DFT results

- Ga2CS (Cm), neutral Ga interstitial, under +3.6% of biaxial strain in the (10-10) plane (on the ordered crystal's own axes), 32-atom cell, from the pure elements: PET-OMat-S+D3(BJ) (machine-learned potential) formation energy 2.2 eV
- BaPd2As2 (P2/m), neutral Pd vacancy, 30-atom cell, from the pure elements: PBEsol formation energy 0.9 eV
- monoclinic Sc2InN3 (C2/m), neutral In monovacancy (V_In), 36 atoms per supercell, pure elements as reference: PBE (remark: doubtful: it includes the strain energy of another functional's geometry) formation energy 4.0 eV
- LiCo3O6 (C2/m), neutral Co vacancy (site 2 of 2), 30-atom cell, from the pure elements: PBEsol (remark: doubtful) formation energy 3.9 eV
- hexagonal niobium diboride, neutral native B interstitial (B_i), niobium-rich, 24 atoms/cell: r2SCAN formation energy 7.3 eV
- HfSiC2 (R3m), neutral Si interstitial, 28-atom cell, from the pure elements: PBEsol formation energy 1.0 eV
- ScInCS (P3m1), neutral In vacancy, 36-atom cell, from the pure elements: PET-OMat-S (machine-learned potential) formation energy 3.6 eV
- beta-LiAl (Fd-3m), neutral Al vacancy, 32-atom cell, Al-rich: PET-OMat-S (machine-learned potential) formation energy 0.9 eV
- La2C2IBr, neutral Br on the I site (Br_I) in a sheet, 24 atoms per supercell, pure elements as reference: SevenNet-0 (machine-learned potential) formation energy -0.6 eV
- rhombohedral HfZr3CN3 (R3m), neutral interstitial H atom (H_i), 32 atoms per supercell, pure elements as reference: LDA (remark: doubtful: it includes the strain energy of another functional's geometry) formation energy 0.8 eV
- orthorhombic magnesium germanium nitride, neutral native Ge interstitial (Ge_i), 32 atoms per supercell, pure elements as reference: SevenNet-l3i5 (machine-learned potential) formation energy 6.6 eV
- cubic zinc telluride, neutral Te monovacancy (V_Te), zinc-rich, 32 atoms/cell: r2SCAN (remark: doubtful: it includes the strain energy of another functional's geometry) formation energy 2.4 eV
- orthorhombic ZrSnSe4 (Imma), neutral Se on the Sn site (Se_Sn), 24 atoms per supercell, pure elements as reference: PBE formation energy 1.4 eV
- monoclinic Ga8Te2Se5S (Pm), neutral Se monovacancy (V_Se) (site 2 of 5), 32 atoms per supercell, pure elements as reference: PET-MAD-S 1.6+D3(BJ) (machine-learned potential) formation energy 3.6 eV
- trigonal ordered Hg0.5Zn0.5O (P3m1), neutral O monovacancy (V_O) (4-fold site), 36 atoms per supercell, pure elements as reference: MACE-MPA-0 (machine-learned potential) formation energy 2.3 eV
- InLiO (P4/mmm), neutral In vacancy, 24-atom cell, from the pure elements: SevenNet-l3i5 (machine-learned potential) formation energy 1.4 eV
- cubic ordered Al0.75Ga0.25N (Pm-3m), neutral Al on the Ga site (Al_Ga), 32 atoms per supercell, pure elements as reference: r²SCAN+D3(BJ) (remark: doubtful: it includes the strain energy of another functional's geometry) formation energy -2.7 eV
- trigonal HfSnS3Se (P3m1), neutral S monovacancy (V_S) (site 1 of 3), 24 atoms per supercell, pure elements as reference: r²SCAN+rVV10 (remark: doubtful: it includes the strain energy of another functional's geometry) formation energy 2.1 eV
- HfTa2ZrSi4 (Pmm2), neutral Hf-on-Ta antisite (site 1 of 2), 32-atom cell, from the pure elements: PBE (remark: doubtful: it includes the strain energy of another functional's geometry) formation energy -0.3 eV
- orthorhombic ordered Zr0.25Ti0.75Si2 (Amm2), neutral Si monovacancy (V_Si) (next to 2 Si, 4 Ti and 2 Zr), 36 atoms per supercell, pure elements as reference: r2SCAN formation energy 0.9 eV
- monoclinic ordered InP0.8Sb0.2 (Cm), neutral native In interstitial (In_i), 30 atoms per supercell, pure elements as reference: r²SCAN+D3(BJ) (remark: doubtful: it includes the strain energy of another functional's geometry) formation energy 2.3 eV
- CSi3 (P3m1), neutral Si vacancy (next to 3 C), 36-atom cell, Si-rich: r²SCAN+D4 (remark: doubtful: it includes the strain energy of another functional's geometry) formation energy -0.3 eV
- W4S7Te (P3m1), neutral W vacancy (site 3 of 4), 36-atom cell, from the pure elements: rev-vdW-DF2 (remark: doubtful: it includes the strain energy of another functional's geometry) formation energy 6.1 eV
- Mg2GeSiN4 (Pc), neutral Mg vacancy (site 2 of 2), 32-atom cell, from the pure elements: PBE formation energy 6.1 eV